First-principles data

* SiMe4 adsorbed on fluorinated monoclinic HfO2(-111), with 18.3 F per nm², non-dissociative adsorption, θ = 0.76 nm⁻²: r2SCAN+rVV10 (remark: the surface is metastable, as it has a lower form; a bond of the surface opens) net Bader charge on the adsorbate 0.06 e, vacuum level shift on adsorption -0.15 eV
* bare (110) face of NiAl, Cl atom (bonded to Ni and 2 Al of the surface) of reacted SiH3Cl (split into SiH3 (on Ni) and Cl (on Al and Ni)), areal coverage of 1.08 per square nanometer: PBEsol ΔSCF on r2SCAN+rVV10 geometries (remark: its lab check passed, but had no case like this; other products may be lower) core-level Cl 2p3/2 binding energy (from the Fermi level, calibrated to one measured line) 198.79 eV
* diamond cubic Si [Fd-3m], Ni on Si's site, charge -2, spin 1, about C3v symmetry, nucleus: Si with 1 Ni at 2.26 Å and 3 Si at 2.33 to 2.34 Å, 2.26 Å from the atom with the most spin: DD-PBE0 on HSE06 geometries (remark: rough, as it's sensitive to the k-mesh; the isotropic part lacks core polarization) isotropic ²⁹Si hyperfine coupling a 11.9 MHz, axial ²⁹Si hyperfine coupling b (A∥ = a + 2b) -0.36 MHz
* extra O atom at an interstitial site near the amorphous Al2O3/amorphous InGaZn4O7 interface, distance to interface 2 = 5.4 Å, in a-Al2O3, CN(O) = 1 at q = +2, CN(Al) = 4 at q = -2: HISS (remark: one site in one model; one charge is only metastable; the glass itself may hold the carrier; the defect moves or rebonds away from this site; its depth differs with its charge; the same calculation in HSE06 missed its lab check) transition level above valence band of amorphous InGaZn4O7 (0/-1) 3.47 eV